Simulation summary

Formula  Method  Remark  Reaction energy without zero-point or thermal corrections [eV]  Reaction free energy ΔG(T = 200 °C, p_i = 1 bar for each gas) [eV]  Reaction free energy ΔG(T = 300 °C, p_i = 1 bar for each gas) [eV]  Reaction free energy ΔG(T = 400 °C, p_i = 1 bar for each gas) [eV]
overall reaction W(CO)6(g) + 4 CH3CH2OH(g) → W(s) + 6 CH3CHO(g) + 2 CO2(g)  RPBE//rev-vdW-DF2  this method missed its lab check, putting depositions too far uphill  0.64  -1.80  -2.23  -2.66